Li2CsSb [#59] by r2SCAN meta-GGA (remark: doubtful) -> static permittivity 10.6
MgCaLi2Br4Cl2 [#1] by r2SCAN meta-GGA -> static permittivity 8.6